Simulation summary

Formula & Space group & Method & Result \\
\hline
Co2 sandwiched between the Pt substrate and the Ag1 overlayer & - & DFT (PBEsol) & strain energy of magnet and cap 1.69 J/m² \\
CsVTeO5 & P21/c, No. 14 & r2SCAN meta-GGA & calculated least direct gap 3.55 eV \\